First-principles data

BaH2 (P63/mmc); DFT (r2SCAN); minimum barium–hydrogen bond distance d_min 2.56 angstrom
Hg3Te2IBr (C2/m, #12); r2SCAN+rVV10; minimum mercury–tellurium bond distance d_min 2.70 angstrom; minimum mercury–bromine bond distance d_min 2.92 angstrom; minimum mercury–iodine bond distance d_min 3.26 angstrom
La3N2 (R-3m, #166); r2SCAN+rVV10; minimum lanthanum–nitrogen bond distance d_min 2.48 angstrom
Rb3Ce2ThS6 (C2/m); r2SCAN+rVV10; minimum thorium–sulfur bond distance d_min 2.82 angstrom; minimum cerium–sulfur bond distance d_min 2.90 angstrom; minimum rubidium–sulfur bond distance d_min 3.31 angstrom